Q: What does DFT-PBE give for Se_i^× in In2TeSe (P4/mmm, no. 123) (32-atom supercell)?
A: The density of states within about 0.4 eV of the Fermi level is 0.404 states/eV per atom.

Task: estimate the DFT-r2SCAN result for a neutral Cu vacancy in Ba2LaCu2TlO7 (Pmm2) (26-atom cell).
Answer: density of states within about 0.4 eV of the Fermi level 0.288 states/eV per atom

Q: What does DFT-PBEsol give for Cd_Al (site 2 of 5) in WMoAl10 (P312, no. 149) (1 of 30 replaced)?
A: The density of states within about 0.4 eV of the Fermi level is 0.222 states/eV per atom.

Task: estimate the DFT-PBE result for Si_i^× in CoNi3Si8 (Cmmm, no. 65) (24-atom supercell).
Answer: density of states within about 0.4 eV of the Fermi level 0.292 states/eV per atom

Q: What does DFT (LDA) give for V_As^× in In4PAsSb2 (R3m, no. 160) (32-atom supercell) (remark: doubtful)?
A: The density of states within about 0.4 eV of the Fermi level is 0.163 states/eV per atom.

Q: What does DFT-PBE give for a neutral Pb vacancy (site 2 of 2) in Ca3La3Pb2 (R-3m) (32-atom cell)?
A: The density of states within about 0.4 eV of the Fermi level is 0.989 states/eV per atom.

Task: estimate the r²SCAN+SOC result for a neutral N vacancy in HfMoN2 (P3m1) (36-atom cell).
Answer: density of states within about 0.4 eV of the Fermi level 0.420 states/eV per atom

Q: What does PW91 give for Ti2TaAlC2 (P63/mmc)?
A: The density of states within about 0.4 eV of the Fermi level is 0.349 states/eV per atom.

Task: estimate the PBE+D3(BJ) result for V_S^× (next to 3 Nb) in NbMoS4 (P-6m2, no. 187) (24-atom supercell).
Answer: density of states within about 0.4 eV of the Fermi level 0.279 states/eV per atom

Task: estimate the MS2 result for WMoN2 (P3m1, no. 156).
Answer: density of states within about 0.4 eV of the Fermi level 0.369 states/eV per atom

Task: estimate the DFT-PBEsol result for IrNiGe2(100) surface (Pmn2_1, no. 31) (thickness t = 5.4 Å).
Answer: density of states within about 0.4 eV of the Fermi level 0.528 states/eV per atom

Q: What does revTPSS give for O_i^× in VNbC2 (R-3m, no. 166) (28-atom supercell)?
A: The density of states within about 0.4 eV of the Fermi level is 0.418 states/eV per atom.

Task: estimate the DFT (LDA) result for Sc3In2Ga3 (P-6m2, no. 187).
Answer: density of states within about 0.4 eV of the Fermi level 0.800 states/eV per atom

Task: estimate the DFT-PBE result for V_Ti^× in TiNiSi2 (P4/mmm, no. 123) (32-atom supercell).
Answer: density of states within about 0.4 eV of the Fermi level 0.511 states/eV per atom

Q: What does DFT-PBEsol give for Sn3C2Ge (P3m1, no. 156)?
A: The density of states within about 0.4 eV of the Fermi level is 0.233 states/eV per atom.

Q: What does DFT-PBE give for NaTl-type LiZn (Fd-3m, no. 227)?
A: The density of states within about 0.4 eV of the Fermi level is 0.323 states/eV per atom.